First-principles data

At the r²SCAN level, Co3IrGa4 in I4/mmm shows a Co 3d orbital occupancy per atom of 8.0, an occupied Co 3d band centre relative to EF of -1.85 eV, an Ir 5d orbital occupancy per atom of 8.1, an occupied Ir 5d band centre relative to EF of -3.39 eV, a Ga 4s orbital occupancy per atom of 1.0 and an occupied Ga 4s band centre relative to EF of -8.02 eV.

At the r²SCAN+rVV10 level, C16H16BeN2O3 in P-1 shows an O 2p orbital occupancy per atom of 4.8 and a VBM-referenced center of mass of the occupied O 2p partial DOS of -3.91 eV.

According to r²SCAN+U, Mn2AmCmO6 in Pmn2_1 has a number of electrons in occupied 6d states per curium atom of 1.2, a centroid of the occupied Cm 6d PDOS (EF = 0) of -4.62 eV, a number of electrons in occupied 5f states per curium atom of 7.1, a centroid of the occupied Cm 5f PDOS (EF = 0) of -2.12 eV, an O 2p orbital occupancy per atom of 4.9 and an occupied O 2p band centre relative to EF of -4.14 eV.

At the r²SCAN level, wurtzite beryllium selenide in P6_3mc shows a Se 4p orbital occupancy per atom of 4.3 and a VBM-referenced center of mass of the occupied Se 4p partial DOS of -2.86 eV.

At the r²SCAN+rVV10 level, InAlS3 in Cmc21 shows an In 5s orbital occupancy per atom of 0.9, a VBM-referenced center of mass of the occupied In 5s partial DOS of -6.08 eV, an In 5p orbital occupancy per atom of 1.5, an Al 3p orbital occupancy per atom of 1.7, a S 3p orbital occupancy per atom of 4.6 and a VBM-referenced center of mass of the occupied S 3p partial DOS of -2.41 eV.

According to r²SCAN, Hf5Ga2Sb in I4/mcm has a Hf 5d orbital occupancy per atom of 3.1, an occupied Hf 5d band centre relative to EF of -1.71 eV, a Ga 4s orbital occupancy per atom of 1.1, an occupied Ga 4s band centre relative to EF of -6.74 eV, a Ga 4p orbital occupancy per atom of 2.4 and an occupied Ga 4p band centre relative to EF of -2.45 eV.

At the r²SCAN level, ThH2Po in Pmmn shows a Th 6d orbital occupancy per atom of 2.5, a VBM-referenced center of mass of the occupied Th 6d partial DOS of -3.72 eV, a Th 5f orbital occupancy per atom of 0.6, a VBM-referenced center of mass of the occupied Th 5f partial DOS of -2.18 eV, a H 1s orbital occupancy per atom of 1.1 and a VBM-referenced center of mass of the occupied H 1s partial DOS of -4.44 eV.

At the r²SCAN+rVV10 level, C6H2CaO4S in Pbcm shows a H 1s orbital occupancy per atom of 0.7, a VBM-referenced center of mass of the occupied H 1s partial DOS of -5.80 eV, a C 2p orbital occupancy per atom of 2.4, a VBM-referenced center of mass of the occupied C 2p partial DOS of -4.80 eV, an O 2p orbital occupancy per atom of 4.8 and a VBM-referenced center of mass of the occupied O 2p partial DOS of -3.18 eV.

According to r²SCAN+U, cubic perovskite strontium ferrate(IV) has a Fe 3d orbital occupancy per atom of 5.6, an occupied Fe 3d band centre relative to EF of -6.08 eV, an O 2p orbital occupancy per atom of 5.1 and an occupied O 2p band centre relative to EF of -2.62 eV.

At the r²SCAN+rVV10 level, C11H12O5S in P-1 shows a S 3p orbital occupancy per atom of 1.7 and a VBM-referenced center of mass of the occupied S 3p partial DOS of -6.26 eV.

At the r²SCAN level, ordered CoSn0.5Ge0.5 in P2_1/c shows a Ge 4s orbital occupancy per atom of 1.5, an occupied Ge 4s band centre relative to EF of -8.96 eV, a Ge 4p orbital occupancy per atom of 2.9 and an occupied Ge 4p band centre relative to EF of -3.63 eV.

According to r²SCAN, Rb2La2IrO7 in R-3c has a Rb 4p orbital occupancy per atom of 5.9, a VBM-referenced center of mass of the occupied Rb 4p partial DOS of -9.66 eV, a La 5d orbital occupancy per atom of 1.2, a VBM-referenced center of mass of the occupied La 5d partial DOS of -2.34 eV, a La 4f orbital occupancy per atom of 0.2 and a VBM-referenced center of mass of the occupied La 4f partial DOS of -1.51 eV.